Computed values

arsenopyrite-type RuSbTe, (001)-oriented surface, 12.1 Å film; GGA-PBEsol; surface energy 1.09 J m⁻²